Simulation summary

H/Si0.5Ge0.5(100)-(2×1) with two H per dimer (one on each atom), band of the Si-H stretch of SiH bonded to three Ge (mixed with the Si-H stretch of SiH bonded to two Ge and Si; one mode per cell), supercell cross-section 1.2 nm² by rev-vdW-DF2 (remark: one random arrangement of the alloy) => mean bond length ⟨r⟩ of the stretching bonds 1.505 Å
isolated W adatom on Cl-passivated Si(111) with one Cl per top-layer Si atom by transition-state theory on r²SCAN+rVV10 (remark: this method missed its lab check on barriers; may depend on the cell and k-mesh; assumes that the spin changes freely along the path) => single-path hopping rate in the most favorable direction at 25 °C 1.4e-21 s⁻¹, single-path hopping rate in the most favorable direction at 100 °C 7.7e-15 s⁻¹, single-path hopping rate in the most favorable direction at 250 °C 3.8e-07 s⁻¹, single-path hopping rate in the most favorable direction at 400 °C 0.0069 s⁻¹
reaction Rh(CH2CHCHCH2)Cp(g) + 9/2 N2H4(g) → Rh(s) + 9 HCN(g) + 10 H2(g) by optB88-vdW//rev-vdW-DF2 (remark: this method missed its lab check, putting depositions too far uphill) => electronic contribution to the reaction energy 8.50 eV, Gibbs free energy change at 200 °C for gaseous reactants and products each at 1 bar -3.28 eV, Gibbs free energy change at 300 °C for gaseous reactants and products each at 1 bar -5.17 eV, Gibbs free energy change at 400 °C for gaseous reactants and products each at 1 bar -7.08 eV
parallel bilayer of InSe in AbbA AbbA stacking, +2% in-plane biaxial strain, sites labeled bottom to top, uppercase for anions and lowercase for cations by DFT-LDA (remark: not checked against measurements) => stacking energy relative to AbbA BccB 94.10 meV per unit cell, perpendicular distance between facing atomic planes of neighbouring layers 3.713 Å
P21/c monoclinic phase of ZrO2 with Nd dopants at 12.5% of cation sites and charge-neutralizing O vacancies at 3.12% of sites, fully relaxed, single Zr28Nd4O62 SQS by r2SCAN meta-GGA (remark: not checked against measurements; 4f levels left out) => computed E_gap (counting any defect levels) 4.1 eV
4H-SiC(0001), with one OH on each top Si atom, ordered monolayer of the silanetriol C8H20O3Si (O-H* + R-Si(OH)3 → O-Si(OH)2R* + H2O, R = octyl), 2-molecule cell, 4.88 molecules/nm² by rev-vdW-DF2 (remark: this kind of calculation missed its lab check; on the hexagonally stacked one of this polytype's two terraces; such tilts were far too large; the silanes aren't cross-linked) => avg. tail tilt vs. surface normal 29 deg
OH-terminated amorphous Al2O3 (7.2 OH nm⁻²), reaction O-H* + Hf(NMe2)4 → O-Hf(NMe2)3* + HNMe2 (Hf(NMe2)4 = tetrakis(dimethylamido)hafnium) at a full inhibitor layer of aniline (bound by aniline + OH* → C6H6N* + H2O; 4.5 per nm²), less one molecule per cell,, 1.11 nm² supercell, gas pressure 10 Pa by transition-state theory on HSE06-D3(BJ)//r²SCAN+rVV10 (remark: not checked against measurements; from a constrained structure, not a true saddle; one patch of a glass that a learned potential made; the slab has a lower form; with estimated vibrations) => lg(k/s⁻¹) for the reaction starting from the adsorbed state, 250 °C -35.0
isolated neutral Ca–V atom pair, lowest-energy state found, ratio of the interatomic potential to the unscreened nuclear repulsion by scalar-relativistic r²SCAN (remark: not checked against measurements) => V(r)/[Z₁Z₂e²/(4πε₀r)] at a separation of 0.5 Å 0.0693, V(r)/[Z₁Z₂e²/(4πε₀r)] at a separation of 0.6 Å 0.0486, V(r)/[Z₁Z₂e²/(4πε₀r)] at a separation of 0.7 Å 0.0324